Computed values

We ran PBE0-D3(BJ)//ωB97X-D3(BJ) on gas-phase dissociative attachment (e + Ta(OH) → OH + Ta⁻) (remark: not checked against measurements; an atom's spin-orbit lowering may be too small) and found that its 0 K thermochemical threshold energy is 4.56 eV.